Computed values

clean W(100), one impact of a neutral 15 eV He atom, incident along the normal, on a line that passes 0.77 Å from W at the top and 1.23 Å from W 1.5 Å below the top, slab at 0 K, at the moment of the greatest force on the projectile by r²SCAN molecular dynamics (remark: one trajectory, not a mean) => force felt by the impacting particle 42.5 eV/Å, projectile–W nearest-neighbor distance 1.19 Å, projectile depth below the topmost host atom (negative if above) -0.79 Å, projectile kinetic energy 5.18 eV
fluorinated monoclinic HfO₂(1̄11) at a coverage of 18.3 F nm⁻², one impact of a neutral 5 eV Cl atom, incident along the normal, on a line that passes 1.14 Å from F 1.0 Å above the top and 1.30 Å from Hf 0.5 Å below the top, slab at 0 K, at the moment of the greatest force on the projectile by r²SCAN molecular dynamics (remark: one trajectory, not a mean) => force felt by the impacting particle 5.7 eV/Å, projectile–F nearest-neighbor distance 1.88 Å, projectile depth below the topmost host atom (negative if above) -2.23 Å
Br-terminated Si(100)-(2×1) (one Br per dimer atom), one impact of a neutral 35 eV Ar atom, incident along the normal, aimed at a point 0.1 Å from the highest Si atom, on a line that passes 0.77 Å from Br 2.1 Å above the top and 0.10 Å from Si at the top, slab at 0 K, at the moment of the greatest force on the projectile by r²SCAN molecular dynamics (remark: one trajectory, not a mean) => force felt by the impacting particle 52.5 eV/Å, projectile–Br nearest-neighbor distance 1.55 Å, projectile depth below the topmost host atom (negative if above) -3.19 Å, projectile kinetic energy 10.49 eV
clean Pt(111), one impact of a neutral 14.3 eV Xe atom, incident axis tilted 45° from the surface normal, two top-layer Pt atoms 1.71 and 0.47 Å off axis, slab T = 0 K, at the time step of largest force on the projectile by r²SCAN molecular dynamics (remark: one trajectory, not a mean) => force felt by the impacting particle 15.2 eV/Å, projectile–Pt nearest-neighbor distance 2.10 Å, projectile depth below the topmost host atom (negative if above) -1.69 Å, projectile kinetic energy 6.36 eV
rearranged form of amorphous SiO2 with F, one impact of a neutral 25 eV Ar atom, incident along the normal, aimed at a point 0.1 Å from the middle of the widest gap between the top atoms, on a line that passes 1.84 Å from F 0.5 Å below the top and 1.56 Å from O 1.2 Å below the top, slab at 0 K, at the moment of the greatest force on the projectile by r²SCAN molecular dynamics (remark: one trajectory, not a mean; a learned potential made the glass) => force felt by the impacting particle 20.0 eV/Å, projectile–O nearest-neighbor distance 1.73 Å, projectile depth below the topmost host atom (negative if above) 2.69 Å
clean Cu(111), one impact of a neutral 25 eV O atom, 0° off normal, aimed 0.1 Å from the uppermost Cu, initial line of flight 0.10 Å from top Cu and 1.36 Å from Cu at depth 2.1 Å, T_sub = 0 K, at the time step with the largest force on the projectile by r²SCAN molecular dynamics (remark: one trajectory, not a mean) => force felt by the impacting particle 129.1 eV/Å, projectile–Cu nearest-neighbor distance 1.05 Å, projectile depth below the topmost host atom (negative if above) -1.01 Å, projectile kinetic energy 0.77 eV